Calculated properties

- loss of one H atom from adsorbed PH$_2$ to the Ru(0001) surface, leaving PH* and H*: rev-vdW-DF2 (remark: the saddle is mainly another motion than the bond's breaking) P-H distance in the transition state (breaking bond) 1.45 Å, magnitude of the transition state's imaginary frequency (rigid slab) 131 cm-1, net Bader charge on the adsorbate in the transition state -0.07 e, zero-point correction to the forward barrier 0.09 eV
- PH$_3$* dissociation to PH$_2$* + H* on the RhAl(110) surface exposing both Al and Rh: rev-vdW-DF2 (remark: the saddle is mainly another motion than the bond's breaking) P-H distance in the transition state (breaking bond) 1.46 Å, magnitude of the transition state's imaginary frequency (rigid slab) 98 cm-1, net Bader charge on the adsorbate in the transition state 0.10 e, zero-point correction to the forward barrier -0.04 eV
- the reaction PH2* → PH* + H* on Si-terminated CoSi2(111): rev-vdW-DF2 (remark: the barrier may be too low, as DFT didn't follow the whole path) P-H distance in the transition state (breaking bond) 1.74 Å, magnitude of the transition state's imaginary frequency (rigid slab) 195 cm-1, net Bader charge on the adsorbate in the transition state -0.54 e, zero-point correction to the forward barrier -0.09 eV
- loss of one H atom from adsorbed PH$_2$ to the Mo(110) surface, leaving PH* and H*: rev-vdW-DF2 P-H distance in the transition state (breaking bond) 1.69 Å, magnitude of the transition state's imaginary frequency (rigid slab) 326 cm-1, net Bader charge on the adsorbate in the transition state -0.66 e, zero-point correction to the forward barrier -0.04 eV
- PH$_2$_ad → PH_ad + H_ad on IrSi (011) (Si-terminated, axes b < a < c): rev-vdW-DF2 P-H distance in the transition state (breaking bond) 1.86 Å, magnitude of the transition state's imaginary frequency (rigid slab) 796 cm-1, net Bader charge on the adsorbate in the transition state -0.23 e, zero-point correction to the forward barrier -0.13 eV